Calculated properties

MnFe3Al4 in P4/mmm / r²SCAN+SOC / MAE density: -0.69 MJ/m³ / E_MCA: -0.11 meV per magnetic atom
OsCl2F2 in Cmmm / r²SCAN+SOC / MAE density: 4.37 MJ/m³ / E_MCA: 2.4 meV per magnetic atom
CrPdAl2 in P4/mmm / r²SCAN+SOC / MAE density: 0.18 MJ/m³ / E_MCA: 0.066 meV per magnetic atom
VTe4 in P4/nbm / r²SCAN+SOC / MAE density: 0.39 MJ/m³ / E_MCA: 0.35 meV per magnetic atom
Hf5Co4Zn in P4/mmm / r²SCAN+SOC / MAE density: 0.51 MJ/m³ / E_MCA: 0.13 meV per magnetic atom
La2CoPdN in P4/mmm / r²SCAN+SOC / MAE density: 0.14 MJ/m³ / E_MCA: 0.088 meV per magnetic atom
ZrCoSn in P-62m / r²SCAN+SOC / MAE density: -0.097 MJ/m³ / E_MCA: -0.048 meV per magnetic atom
HfFe3Ge2 in P6_3/mmc / r²SCAN+SOC / MAE density: -0.17 MJ/m³ / E_MCA: -0.030 meV per magnetic atom
Ti2VNi in P4/mmm / r²SCAN+SOC / MAE density: 0.043 MJ/m³ / E_MCA: 0.016 meV per magnetic atom
HfCo5B2 in Immm / r²SCAN+SOC / MAE density: 0.61 MJ/m³ / E_MCA: 0.064 meV per magnetic atom / μ₀H_a: 1.8 T / magnetic hardness parameter √(K/(μ₀M_s²)): 1.04 / upper bound on (BH)_max: 141 kJ/m³
CoNi in Pnma / r²SCAN+SOC / MAE density: 0.19 MJ/m³ / E_MCA: 0.013 meV per magnetic atom / μ₀H_a: 0.35 T / magnetic hardness parameter √(K/(μ₀M_s²)): 0.35 / upper bound on (BH)_max: 293 kJ/m³ [observed: Co0.5Ni0.5 (alloy, Fm-3m): magnetic anisotropy constant = -0.0108 MJ/m³ (293 K, K1; composition in %)]
FeRhSe2 in P-4m2 / r²SCAN+SOC / MAE density: 0.25 MJ/m³ / E_MCA: 0.12 meV per magnetic atom
Ti3CoC in Cmcm / r²SCAN+SOC / MAE density: 0.028 MJ/m³ / E_MCA: 0.011 meV per magnetic atom
Ca2Ni15Zn2 in R-3m / r²SCAN+SOC / MAE density: 1.73 MJ/m³ / E_MCA: 0.17 meV per magnetic atom / μ₀H_a: 12 T / magnetic hardness parameter √(K/(μ₀M_s²)): 4.14 / upper bound on (BH)_max: 25 kJ/m³
MoCrNiIr in Pmmm / r²SCAN+SOC / MAE density: 4.75 MJ/m³ / E_MCA: 1.6 meV per magnetic atom / μ₀H_a: 56 T
Y3VFe8 in R3m / r²SCAN+SOC / MAE density: 0.044 MJ/m³ / E_MCA: 0.0058 meV per magnetic atom / μ₀H_a: 0.13 T / magnetic hardness parameter √(K/(μ₀M_s²)): 0.28 / upper bound on (BH)_max: 75 kJ/m³